According to r²SCAN+rVV10, with independent particles, InSb<sub>2</sub>Se<sub>4</sub> (R-3m) has an extinction coefficient κ of the film at a wavelength of 193 nm of 1.59 and an index of refraction of the film at 193 nm of 1.05.
At the r²SCAN, with independent particles level, body-centered cubic As shows an extinction coefficient κ of the film at a wavelength of 193 nm of 2.29, an index of refraction of the film at 193 nm of 0.73 and a layer thickness d (OD = 3, λ = 193 nm) of 50 nm.
At the r²SCAN, with independent particles level, L12 MnPd<sub>3</sub> (Pm-3m) shows an extinction coefficient κ of the film at a wavelength of 193 nm of 1.60 and an index of refraction of the film at 193 nm of 1.00.
According to r²SCAN with the gap of HSE06, with independent particles, AgAlTe2 (I-42d) has an extinction coefficient κ of the film at a wavelength of 193 nm of 2.16 and an index of refraction of the film at 193 nm of 1.74.